Calculated properties

* amorphous In-Ga-Zn oxide (In:Ga:Zn = 2:1:2), In atom (neighbours O at 2.05, 2.08, 2.18 and 2.24 Å; H at 2.23 Å; nearest metal In at 3.13 Å; 1.89 Å from the defect) at an O vacancy with one H 3.6 Å away (charge 0; as H on metal; the missing O was bonded to 1 In, 1 Ga and 1 Zn; the metals nearest to the vacant site are In at 1.9 Å, In at 2.0 Å, In at 2.1 Å, In at 3.3 Å and In at 3.8 Å): r²SCAN (remark: not checked against measurements; a learned potential made the glass; this method's Ga and In couplings were 30 to 70% too small in two measured radicals; the isotropic part lacks core polarization; this form is never the stable one in HSE06) isotropic ¹¹⁵In hyperfine coupling 692 MHz, principal ¹¹⁵In hyperfine value (smallest in size) 633 MHz, principal ¹¹⁵In hyperfine value (middle in size) 647 MHz, principal ¹¹⁵In hyperfine value (largest in size) 796 MHz
* amorphous mixed oxide of indium, gallium and zinc in the atomic proportions 4:1:1, In atom (neighbours O at 2.07, 2.08, 2.15 and 2.18 Å; nearest metal In at 3.16 Å; 1.89 Å from the defect) with the most spin in its sphere at an O vacancy with one H 4.0 Å away (charge 0; as H on metal; the missing O was bonded to 3 In and 1 Ga; the metals nearest to the vacant site are In at 1.8 Å, In at 1.9 Å, In at 2.5 Å, In at 3.3 Å and In at 3.4 Å): r²SCAN (remark: not checked against measurements; a learned potential made the glass; it may ionize in a larger cell; this method's Ga and In couplings were 30 to 70% too small in two measured radicals; the isotropic part lacks core polarization; this form is never the stable one in HSE06) isotropic ¹¹⁵In hyperfine coupling 1748 MHz, principal ¹¹⁵In hyperfine value (smallest in size) 1692 MHz, principal ¹¹⁵In hyperfine value (middle in size) 1697 MHz, principal ¹¹⁵In hyperfine value (largest in size) 1856 MHz
* amorphous mixed oxide of indium, gallium and zinc in the atomic proportions 1:1:2, In atom (neighbours O at 2.04, 2.09, 2.12, 2.16 and 2.17 Å; nearest metal Zn at 3.00 Å; 3.94 Å from the defect) at an O vacancy holding one H (charge 0; as H on metal; the missing O was bonded to 3 In and 1 Zn; nearest metals Zn at 1.9 Å, In at 2.0 Å, In at 2.3 Å, In at 2.6 Å and Zn at 3.7 Å): LAK on r²SCAN geometries (remark: not checked against measurements; a learned potential made the glass; it may ionize in a larger cell; the isotropic part lacks core polarization; this form is never the stable one in HSE06) isotropic ¹¹⁵In hyperfine coupling 165 MHz, principal ¹¹⁵In hyperfine value (smallest in size) 159 MHz, principal ¹¹⁵In hyperfine value (middle in size) 160 MHz, principal ¹¹⁵In hyperfine value (largest in size) 175 MHz
* amorphous mixed oxide of indium, gallium and zinc in the atomic proportions 4:2:3, In atom (neighbours O at 2.11, 2.13, 2.14, 2.15 and 2.18 Å; nearest metal Zn at 3.11 Å; 7.48 Å from the defect) at an O vacancy holding one H (charge 0; as H on metal; the missing O was bonded to 2 In and 1 Zn; nearest metals Zn at 1.8 Å, In at 1.8 Å, In at 3.3 Å, Ga at 3.5 Å and In at 3.5 Å): HSE06 on r²SCAN geometries (remark: not checked against measurements; a learned potential made the glass; it may ionize in a larger cell; this method's Ga and In couplings were 30 to 70% too small in two measured radicals; the isotropic part lacks core polarization; this form is never the stable one in HSE06) isotropic ¹¹⁵In hyperfine coupling 94.0 MHz, principal ¹¹⁵In hyperfine value (smallest in size) 92.0 MHz, principal ¹¹⁵In hyperfine value (middle in size) 92.0 MHz, principal ¹¹⁵In hyperfine value (largest in size) 99.0 MHz
* amorphous mixed oxide of indium, gallium and zinc in the atomic proportions 1:4:1, In atom (neighbours O at 2.06, 2.12 and 2.28 Å; nearest metal Ga at 2.80 Å; 1.72 Å from the defect) at an O vacancy with one H 3.0 Å away (charge 0; as a hydroxyl; the missing O was bonded to 1 In and 2 Ga; the metals nearest to the vacant site are Ga at 1.4 Å, In at 1.7 Å, Ga at 1.7 Å, Ga at 3.3 Å and Ga at 3.4 Å): LAK on r²SCAN geometries (remark: not checked against measurements; a learned potential made the glass; it may ionize in a larger cell; the isotropic part lacks core polarization) isotropic ¹¹⁵In hyperfine coupling 4237 MHz, principal ¹¹⁵In hyperfine value (smallest in size) 4187 MHz, principal ¹¹⁵In hyperfine value (middle in size) 4195 MHz, principal ¹¹⁵In hyperfine value (largest in size) 4330 MHz
* amorphous In-Zn oxide (In:Zn = 2:1), In atom (neighbours O at 2.09, 2.14, 2.15, 2.25 and 2.33 Å; nearest metal Zn at 3.09 Å; 2.21 Å from the defect) at an O vacancy with one H 3.1 Å away (charge 0; as H on metal; the missing O was bonded to 3 In and 1 Zn; the metals nearest to the vacant site are In at 1.8 Å, In at 2.2 Å, In at 2.2 Å, In at 3.4 Å and In at 3.5 Å): r²SCAN (remark: not checked against measurements; a learned potential made the glass; the structure isn't a minimum in HSE06; this method's Ga and In couplings were 30 to 70% too small in two measured radicals; the isotropic part lacks core polarization; this form is never the stable one in HSE06) isotropic ¹¹⁵In hyperfine coupling 191 MHz, principal ¹¹⁵In hyperfine value (smallest in size) 180 MHz, principal ¹¹⁵In hyperfine value (middle in size) 182 MHz, principal ¹¹⁵In hyperfine value (largest in size) 212 MHz
* amorphous mixed oxide of indium, gallium and zinc in the atomic proportions 3:1:1, In atom (neighbours O at 2.13, 2.16, 2.19, 2.20, 2.22 and 2.53 Å; nearest metal Zn at 3.24 Å; 5.16 Å from the defect) at an O vacancy holding one H (charge 0; as H on metal; the missing O was bonded to 2 In and 1 Zn; nearest metals In at 1.9 Å, Zn at 2.0 Å, In at 2.5 Å, Ga at 3.3 Å and In at 3.5 Å): r²SCAN (remark: not checked against measurements; a learned potential made the glass; it may ionize in a larger cell; this method's Ga and In couplings were 30 to 70% too small in two measured radicals; the isotropic part lacks core polarization; this form is never the stable one in HSE06) isotropic ¹¹⁵In hyperfine coupling 145 MHz, principal ¹¹⁵In hyperfine value (smallest in size) 143 MHz, principal ¹¹⁵In hyperfine value (middle in size) 143 MHz, principal ¹¹⁵In hyperfine value (largest in size) 150 MHz
* amorphous In-Ga-Zn oxide (In:Ga:Zn = 2:1:3), In atom (neighbours O at 2.11, 2.13, 2.18, 2.22, 2.27 and 2.36 Å; nearest metal In at 3.07 Å; 4.39 Å from the defect) at an O vacancy with one H 2.1 Å away (charge 0; as H on metal; the missing O was bonded to 2 In, 1 Ga and 1 Zn; the metals nearest to the vacant site are In at 1.7 Å, In at 1.8 Å, Ga at 2.5 Å, Zn at 2.6 Å and Zn at 3.2 Å): HSE06 on r²SCAN geometries (remark: not checked against measurements; a learned potential made the glass; this method's Ga and In couplings were 30 to 70% too small in two measured radicals; the isotropic part lacks core polarization; this form is never the stable one in HSE06) isotropic ¹¹⁵In hyperfine coupling -24.0 MHz, principal ¹¹⁵In hyperfine value (smallest in size) -23.4 MHz, principal ¹¹⁵In hyperfine value (middle in size) -24.0 MHz, principal ¹¹⁵In hyperfine value (largest in size) -24.5 MHz
* amorphous mixed oxide of indium, gallium and zinc in the atomic proportions 1:3:6, In atom (neighbours O at 2.08, 2.10 and 2.14 Å; nearest metal Zn at 2.96 Å; 3.41 Å from the defect) with the most spin in its sphere at an O vacancy holding one H (charge 0; as H on metal; the missing O was bonded to 4 Zn; nearest metals Zn at 1.8 Å, Zn at 2.2 Å, Zn at 2.8 Å, Zn at 2.9 Å and In at 3.4 Å): HSE06 on r²SCAN geometries (remark: not checked against measurements; a learned potential made the glass; it may ionize in a larger cell; this method's Ga and In couplings were 30 to 70% too small in two measured radicals; the isotropic part lacks core polarization; this form is never the stable one in HSE06) isotropic ¹¹⁵In hyperfine coupling 7011 MHz, principal ¹¹⁵In hyperfine value (smallest in size) 6942 MHz, principal ¹¹⁵In hyperfine value (middle in size) 6947 MHz, principal ¹¹⁵In hyperfine value (largest in size) 7142 MHz
* amorphous InGaZnO4 of low density (4.75 g/cm³), In atom (neighbours O at 2.09, 2.17, 2.19, 2.34, 2.36 and 2.40 Å; nearest metal Ga at 3.00 Å; 5.04 Å from the defect) at an O vacancy holding one H (charge 0; as H on metal; the missing O was bonded to 2 In and 1 Zn; nearest metals In at 2.1 Å, Zn at 2.2 Å, In at 2.4 Å, Ga at 3.1 Å and Ga at 3.8 Å): LAK on r²SCAN geometries (remark: not checked against measurements; a learned potential made the glass; it may ionize in a larger cell; the isotropic part lacks core polarization; this form is never the stable one in HSE06) isotropic ¹¹⁵In hyperfine coupling 326 MHz, principal ¹¹⁵In hyperfine value (smallest in size) 319 MHz, principal ¹¹⁵In hyperfine value (middle in size) 320 MHz, principal ¹¹⁵In hyperfine value (largest in size) 339 MHz
* amorphous In-Ga-Zn oxide (In:Ga:Zn = 10:1:1), In atom (neighbours O at 2.11, 2.15, 2.18, 2.19, 2.20 and 2.30 Å; nearest metal In at 3.16 Å; 5.14 Å from the defect) at an O vacancy holding one H (charge 0; as H on metal; the missing O was bonded to 2 In and 1 Ga; nearest metals In at 2.1 Å, Ga at 2.2 Å, In at 2.4 Å, Zn at 3.8 Å and In at 3.9 Å): LAK on r²SCAN geometries (remark: not checked against measurements; a learned potential made the glass; it may ionize in a larger cell; the isotropic part lacks core polarization; this form is never the stable one in HSE06) isotropic ¹¹⁵In hyperfine coupling 44.7 MHz, principal ¹¹⁵In hyperfine value (smallest in size) 43.4 MHz, principal ¹¹⁵In hyperfine value (middle in size) 43.8 MHz, principal ¹¹⁵In hyperfine value (largest in size) 46.9 MHz
* a-In-Ga-O (cation ratio In:Ga = 2:1), In atom (neighbours O at 2.07, 2.11 and 2.14 Å; nearest metal Ga at 3.01 Å; 2.21 Å from the defect) with the most spin in its sphere at an O vacancy holding one H (charge 0; as H on metal; the missing O was bonded to 2 In and 2 Ga; nearest metals Ga at 1.9 Å, Ga at 2.1 Å, In at 2.2 Å, In at 2.6 Å and Ga at 3.4 Å): HSE06 on r²SCAN geometries (remark: not checked against measurements; a learned potential made the glass; the structure isn't a minimum in HSE06; it may ionize in a larger cell; this method's Ga and In couplings were 30 to 70% too small in two measured radicals; the isotropic part lacks core polarization; this form is never the stable one in HSE06) isotropic ¹¹⁵In hyperfine coupling 4991 MHz, principal ¹¹⁵In hyperfine value (smallest in size) 4907 MHz, principal ¹¹⁵In hyperfine value (middle in size) 4911 MHz, principal ¹¹⁵In hyperfine value (largest in size) 5157 MHz
* amorphous mixed oxide of indium, gallium and zinc in the atomic proportions 2:3:1, In atom (neighbours O at 2.08, 2.09, 2.10 and 2.18 Å; nearest metal Ga at 2.96 Å; 1.67 Å from the defect) with the most spin in its sphere at an O vacancy with one H 4.0 Å away (charge 0; as H on metal; the missing O was bonded to 2 In and 2 Ga; the metals nearest to the vacant site are In at 1.7 Å, Zn at 1.8 Å, Ga at 2.2 Å, Ga at 3.2 Å and Ga at 3.6 Å): HSE06 on r²SCAN geometries (remark: not checked against measurements; a learned potential made the glass; it may ionize in a larger cell; this method's Ga and In couplings were 30 to 70% too small in two measured radicals; the isotropic part lacks core polarization; this form is never the stable one in HSE06) isotropic ¹¹⁵In hyperfine coupling 1828 MHz, principal ¹¹⁵In hyperfine value (smallest in size) 1749 MHz, principal ¹¹⁵In hyperfine value (middle in size) 1755 MHz, principal ¹¹⁵In hyperfine value (largest in size) 1979 MHz
* a-In-Ga-O (cation ratio In:Ga = 1:5), In atom (neighbours O at 2.09, 2.14, 2.20, 2.26, 2.31 and 2.33 Å; H at 2.17 Å; nearest metal Ga at 2.92 Å; 2.17 Å from the defect) at an O vacancy with one H 3.3 Å away (charge 0; as H on metal; the missing O was bonded to 3 Ga; the metals nearest to the vacant site are Ga at 1.4 Å, Ga at 1.8 Å, Ga at 2.2 Å, Ga at 3.2 Å and Ga at 3.6 Å): HSE06 on r²SCAN geometries (remark: not checked against measurements; a learned potential made the glass; this method's Ga and In couplings were 30 to 70% too small in two measured radicals; the isotropic part lacks core polarization; this form is never the stable one in HSE06) isotropic ¹¹⁵In hyperfine coupling 74.5 MHz, principal ¹¹⁵In hyperfine value (smallest in size) 71.7 MHz, principal ¹¹⁵In hyperfine value (middle in size) 72.0 MHz, principal ¹¹⁵In hyperfine value (largest in size) 79.7 MHz
* a-In-Ga-O (cation ratio In:Ga = 3:1), In atom (neighbours O at 2.09, 2.11, 2.17 and 2.21 Å; H at 1.86 Å; nearest metal Ga at 3.40 Å; 1.86 Å from the defect) at an O vacancy with one H 2.6 Å away (charge 0; as H on metal; the missing O was bonded to 2 In and 1 Ga; the metals nearest to the vacant site are Ga at 1.9 Å, In at 2.3 Å, In at 2.3 Å, Ga at 3.0 Å and In at 3.4 Å): HSE06 on r²SCAN geometries (remark: not checked against measurements; a learned potential made the glass; this method's Ga and In couplings were 30 to 70% too small in two measured radicals; the isotropic part lacks core polarization; this form is never the stable one in HSE06) isotropic ¹¹⁵In hyperfine coupling -120 MHz, principal ¹¹⁵In hyperfine value (smallest in size) -107 MHz, principal ¹¹⁵In hyperfine value (middle in size) -125 MHz, principal ¹¹⁵In hyperfine value (largest in size) -128 MHz
* amorphous mixed oxide of indium, gallium and zinc in the atomic proportions 2:1:1, In atom (neighbours O at 2.08, 2.10, 2.18, 2.25, 2.30 and 2.55 Å; nearest metal Ga at 3.11 Å; 2.35 Å from the defect) at an O vacancy with one H 2.4 Å away (charge 0; as H on metal; the missing O was bonded to 1 In and 2 Ga; the metals nearest to the vacant site are In at 1.8 Å, In at 2.4 Å, Ga at 2.6 Å, Zn at 3.0 Å and Ga at 3.5 Å): LAK on r²SCAN geometries (remark: not checked against measurements; a learned potential made the glass; the isotropic part lacks core polarization; this form is never the stable one in HSE06) isotropic ¹¹⁵In hyperfine coupling -45.1 MHz, principal ¹¹⁵In hyperfine value (smallest in size) -27.1 MHz, principal ¹¹⁵In hyperfine value (middle in size) -52.6 MHz, principal ¹¹⁵In hyperfine value (largest in size) -55.5 MHz